We ran PET-OMAD-S (machine-learned potential) on the (11-20) face of Mg$_{2}$CdHgTe$_{4}$ (magnesium cadmium mercury telluride) (P3m1, trigonal) (11.4 Å thin film) and found that its surface energy is 0.25 J m⁻².
When the (11-20) face of Fe$_{3}$Ga$_{2}$ intermetallic (R-3m, rhombohedral) (8.1 Å thin film) is calculated with vdW-DF-cx (remark: doubtful: it includes the strain energy of another functional's geometry), the surface energy is 2.18 J m⁻².
When the (010) face of SrAgAl$_{2}$Si (strontium silver aluminum silicide) (Imm2, orthorhombic) (10.9 Å thin film) is calculated with HSE06 (remark: doubtful: it includes the strain energy of another functional's geometry), the surface energy is 0.93 J m⁻².
We ran r2SCAN on the (11-20) surface of SrGa5 (P6/mmm) (9.1 Å film) and found that its surface energy is 0.64 J m⁻².
We ran PBEsol on the (11-20) face of SrZn$_{2}$P$_{2}$ (strontium zinc phosphide) (P-3m1, trigonal) (8.1 Å thin film) and found that its surface energy is 0.76 J m⁻².
When the (101) surface of NbAu2Zn3 (P4/mmm) (8.3 Å film) is calculated with HSE06 (remark: doubtful: it includes the strain energy of another functional's geometry), the surface energy is 1.37 J m⁻².
When the (10-10) face of ScGaAl$_{2}$O$_{6}$ (scandium gallium aluminum oxide) (P-3m1, trigonal) (5.4 Å thin film) is calculated with vdW-DF2 (remark: doubtful: it includes the strain energy of another functional's geometry), the surface energy is 1.10 J m⁻².
When the (100) face of NaIBr$_{3}$ (P-1, triclinic) (11.1 Å thin film) is calculated with PET-OMat-S (machine-learned potential), the surface energy is 0.07 J m⁻².